Computed values

HfGeTe4 (Cmc21); r2SCAN+D4; G 19 GPa; modulus of elasticity in tension 46 GPa
Ag4W9S18I4 (C2); r2SCAN+rVV10; G 21 GPa; modulus of elasticity in tension 54 GPa
Mg5CdSn6As12 (magnesium cadmium tin arsenide) (I-4); DFT (r2SCAN); G 25 GPa; modulus of elasticity in tension 65 GPa
SbSn2Te (P4/nmm); r2SCAN+rVV10; G 28 GPa; modulus of elasticity in tension 71 GPa
Be3TaN3 (beryllium tantalum nitride) (P63/mmc); DFT (r2SCAN); G 195 GPa; modulus of elasticity in tension 468 GPa
Pd-Cu-Ag compound Pd2CuAg (P4/mmm); r2SCAN+rVV10; G 44 GPa; modulus of elasticity in tension 122 GPa
PbHf4Zr3O16 (lead hafnium zirconium oxide) (P1); DFT (r2SCAN); G 103 GPa; modulus of elasticity in tension 263 GPa
Sc3HfAs4 (scandium hafnium arsenide) (Pm-3m); DFT (r2SCAN); G 70 GPa; modulus of elasticity in tension 172 GPa
MgO2Sr2Te (P4/mmm); r2SCAN+rVV10; G 51 GPa; modulus of elasticity in tension 123 GPa
C8Ge5Zr12 (P-62m); DFT (r2SCAN); G 107 GPa; modulus of elasticity in tension 263 GPa
Bi2CdO6 (bismuth cadmium oxide) (P-31m); DFT (r2SCAN); G 40 GPa; modulus of elasticity in tension 106 GPa
Cs2Sc18S21 (cesium scandium sulfide) (P-62m); r2SCAN+rVV10; G 42 GPa; modulus of elasticity in tension 107 GPa
Pd2InAl (P4/mmm); DFT (r2SCAN); G 44 GPa; modulus of elasticity in tension 121 GPa
MgCd2Te3 (magnesium cadmium telluride) (Cmc21); r2SCAN+rVV10; G 13 GPa; modulus of elasticity in tension 35 GPa
La2CrO6 (lanthanum chromium oxide) (C2/c); r2SCAN+U; G 37 GPa; modulus of elasticity in tension 100 GPa
CaScS2 (R-3m); DFT (r2SCAN); G 57 GPa; modulus of elasticity in tension 139 GPa